{"formula": "InGaZnO4 (amorphous)", "case": "O atom (bonded to 4 In; 3.36 Å from the defect) at interstitial H (charge -1; as a hydroxyl; nearest metals Zn at 2.3 Å, In at 2.4 Å, Zn at 2.4 Å, Zn at 2.5 Å and Zn at 2.8 Å)", "xc": "HSE06 on r2SCAN geometries", "remark": "such values missed their lab check; a learned potential made the glass; it may ionize in a larger cell; metals trap two of the electrons, and in HSE06 such forms are almost never as stable as charge +1; includes a lasting rearrangement of the glass", "quadrupole coupling C_Q of ¹⁷O [MHz]": 2.52}
{"formula": "a-InGaZnO (In:Ga:Zn = 1:1:2)", "case": "O atom (bonded to 1 In, 1 Ga and 1 Zn; 3.04 Å from the defect) at an O vacancy holding one H (charge -1; as H on metal; the missing O was bonded to 1 In and 2 Zn; nearest metals Zn at 1.9 Å, Zn at 2.3 Å, Zn at 2.9 Å, In at 2.9 Å and Zn at 3.3 Å)", "xc": "LAK on r2SCAN geometries", "remark": "such values missed their lab check; a learned potential made the glass; it may ionize in a larger cell; metals trap two of the electrons, and in HSE06 such forms are almost never as stable as charge +1; includes a lasting rearrangement of the glass", "quadrupole coupling C_Q of ¹⁷O [MHz]": -2.60}